Computed values

r²SCAN run on low-density a-InGaZnO4 model with ρ = 4.75 g·cm⁻³, O atom (bonded to 3 In; 3.23 Å from the defect) at an O vacancy holding one H (charge -1; as H on metal; the missing O was bonded to 2 In, 1 Ga and 1 Zn; nearest metals Zn at 2.1 Å, Ga at 2.2 Å, In at 2.6 Å, Ga at 3.2 Å and In at 3.2 Å) (remark: such values missed their lab check; a learned potential made the glass; it may ionize in a larger cell; metals trap two of the electrons, and in HSE06 such forms are almost never as stable as charge +1; includes a lasting rearrangement of the glass) finished: ¹⁷O C_Q = 5.04 MHz, EFG asymmetry parameter η = 0.53